DFT results

Crystal  Space group  Method  ΔHf [eV/atom]
ordered KNa₀.₇₅Li₀.₂₅S₀.₅Se₀.₅  #42  r2SCAN+SOC  -1.32
HgLi₂Se  #225  PBEsol  -0.73